{"formula": "wurtzite GaN with Mg on 12.5% of the cation sites and Hf on 12.5% of the cation sites", "case": "stress-free, one quasi-random Ga36Mg6Hf6N48 cell, uniform polarization reversal through the layered hexagonal structure", "xc": "HSE06 on r2SCAN+rVV10 geometries", "calculated energy gap (at the transition state) [eV]": 2.50}
{"formula": "orthorhombic antipolar Hf0.5Zr0.5O2 (space group No. 61, Pbca) containing samarium on 12.5% of its cation sites and charge-balancing oxygen vacancies on 3.12% of its O sites", "case": "fully relaxed, single Hf14Zr14Sm4O62 SQS", "xc": "LDA", "remark": "not checked against measurements; 4f levels left out", "calculated energy gap (counting any defect levels) [eV]": 3.77}
{"formula": "wurtzite-type GaN with iron substituted on 25% of the cation sites", "case": "fully relaxed, single Ga36Fe12N48 SQS", "xc": "r2SCAN+rVV10", "remark": "the same calculation in HSE06 missed its lab check; an electronic state is unsure", "calculated energy gap (counting any defect levels) [eV]": 0.43}
{"formula": "tetragonal (P42/nmc) Hf0.5Zr0.5O2 with Nb on 12.5% of the cation sites and N on 6.25% of the anion sites", "case": "stress-free, one quasi-random Hf14Zr14Nb4O60N4 cell", "xc": "r2SCAN+rVV10", "remark": "not checked against measurements", "calculated energy gap (counting any defect levels) [eV]": 3.44}
{"formula": "wurtzite-type Al0.67Sc0.33N with gallium substituted on 16.7% of the cation sites", "case": "film orientation (0001), biaxial strain -2%, one Al24Sc16Ga8N48 SQS, switching path: uniform, via layered hexagonal", "xc": "HSE06 on r2SCAN+rVV10 geometries", "calculated energy gap (at the transition state) [eV]": 2.86}
{"formula": "monoclinic (P21/c) HfO2 with Zr on 25% of the cation sites, with the dopants filling adjacent cation planes in turn, normal to the polar phase's a axis", "case": "stress-free, Hf24Zr8O64 cell", "xc": "HSE06", "calculated energy gap (counting any defect levels) [eV]": 5.45}
{"formula": "rutile TiO2", "case": "(101) film strained 25% of the way to the lattice of RhO2, space group P21/c", "xc": "HSE06 on r2SCAN+rVV10 geometries", "remark": "not checked against measurements", "calculated energy gap [eV]": 3.41}
{"formula": "3-layer stack of BN in Ab Ca Ac stacking", "case": "atomic planes listed from the bottom, A/B/C for anions and a/b/c for cations", "xc": "HSE06 on r2SCAN+rVV10 geometries", "remark": "not checked against measurements", "calculated energy gap [eV]": 5.70}